Computed values

Compound & Space group & System & Method & Result & measured \\
\hline
MgTiPtIr & F-43m & - & PET-OMat-S (machine-learned potential) & lowest optical phonon at the zone centre (negative if imaginary) 104.7 cm⁻¹ & - \\
2H-CuAlO2 & P63/mmc & -3% uniaxial strain along [1-100] & DFT-r2SCAN & lowest optical phonon at the zone centre (negative if imaginary) 76.80 cm⁻¹; mean lattice thermal conductivity at 300 K 72.28 W/(m K); lattice thermal conductivity across the c axis at 300 K 66.11 W/(m K); lattice thermal conductivity along the c axis at 300 K 84.61 W/(m K); mean lattice thermal conductivity at 300 K with a single isotope of each element 73.41 W/(m K) & unstrained CuAlO2 (delafossite, R-3m): thermal conductivity 3.5 W/(m K) (298 K, bulk material), thermal conductivity 3.5 W/(m K) (298 K) \\
Co2FeSi & Fm-3m & -1.2% uniaxial strain along [001] & DFT-HSE06 & lowest optical phonon at the zone centre (negative if imaginary) 255.1 cm⁻¹ & - \\
CdBaCO$_3$F$_2$ & P6$_3$/m & - & SevenNet-0 (machine-learned potential) & lowest optical phonon at the zone centre (negative if imaginary) 46.88 cm⁻¹ & - \\
NbMoSe3Te & P3m1 & - & rev-vdW-DF2 & lowest optical phonon at the zone centre (negative if imaginary) 21.82 cm⁻¹ & - \\
Cu$_3$Hf & Pm$\bar{3}$m & - & rVV10 & lowest optical phonon at the zone centre (negative if imaginary) 69.69 cm⁻¹ & - \\
Zr2ZnGa & P4/mmm & - & MACE-MPA-0 (machine-learned potential) & lowest optical phonon at the zone centre (negative if imaginary) 109.7 cm⁻¹ & - \\
Si$_7$C & Pmm2 & lattice parameters set to Ge$_7$C values & DFT-PBEsol & lowest optical phonon at the zone centre (negative if imaginary) 140.6 cm⁻¹ & - \\
In$_2$TeS & Pmn2$_1$ & +1.2% axial strain in the [001] direction & DFT-PBEsol & lowest optical phonon at the zone centre (negative if imaginary) 32.32 cm⁻¹; mean lattice thermal conductivity at 300 K 1.714 W/(m K); mean lattice thermal conductivity at 300 K with a single isotope of each element 1.720 W/(m K) & - \\
NbGaPb$_2$O$_6$ & I4/m & - & MACE-MPA-0+D3(BJ) (machine-learned potential) & lowest optical phonon at the zone centre (negative if imaginary) -46.90 cm⁻¹ & - \\
triclinic In$_{2}$AlGaSe$_{6}$ & P1 & pressure: 8 GPa & DFT-PBEsol & lowest optical phonon at the zone centre (negative if imaginary) 43.34 cm⁻¹ & - \\
TiRu$_5$Si$_4$ & P4/mmm & - & SevenNet-l3i5 (machine-learned potential) & lowest optical phonon at the zone centre (negative if imaginary) 59.49 cm⁻¹ & - \\
ZnAgZr$_2$ & Pmm2 & - & DFT-PBEsol & lowest optical phonon at the zone centre (negative if imaginary) 64.11 cm⁻¹; electron-phonon coupling constant λ 0.773; electrons' mean free path at 300 K 3.268 nm & - \\
Mg$_3$HgSe$_3$Te & P3m1 & (11$\bar{2}$0) in-plane biaxial strain of +2.4% & SOGGA & lowest optical phonon at the zone centre (negative if imaginary) 21.88 cm⁻¹ & - \\
Ir$_2$Zr$_2$La & I4/mmm & P = 1 GPa & DFT-PBEsol & lowest optical phonon at the zone centre (negative if imaginary) 77.08 cm⁻¹ & - \\
Ga2Al2BP5 & R3m & - & GFN1-xTB (tight binding) & lowest optical phonon at the zone centre (negative if imaginary) 52.87 cm⁻¹ & - \\
SnBaSeTe & Pmm2 & - & SevenNet-0 (machine-learned potential) & lowest optical phonon at the zone centre (negative if imaginary) 28.07 cm⁻¹ & - \\
TiPd7 & Fm-3m & -1.5% biaxial strain in the (001) plane & EAM (force field) & lowest optical phonon at the zone centre (negative if imaginary) 70.60 cm⁻¹ & - \\
GaBrI$_2$ & Cm & lattice parameters set to AlBrI$_2$ values & r2SCAN+D3(BJ) & lowest optical phonon at the zone centre (negative if imaginary) 34.67 cm⁻¹ & - \\
In2Ga5P7 & R3m & - & DFT-r2SCAN & lowest optical phonon at the zone centre (negative if imaginary) 39.18 cm⁻¹ & - \\
Ca$_2$SrNAs & P4/mmm & - & DFT-HSE06 & lowest optical phonon at the zone centre (negative if imaginary) 36.03 cm⁻¹ & - \\
Ag$_2$EuSi$_2$ & I4/mmm & - & DFT-r2SCAN & lowest optical phonon at the zone centre (negative if imaginary) 94.62 cm⁻¹ & - \\
ZrGeSb & P4/nmm & - & DFT-PBEsol & lowest optical phonon at the zone centre (negative if imaginary) 100.8 cm⁻¹ & - \\
ZnTe & - & -0.8% axial strain in the [111] direction & DFT-PBEsol & lowest optical phonon at the zone centre (negative if imaginary) 182.9 cm⁻¹ & - \\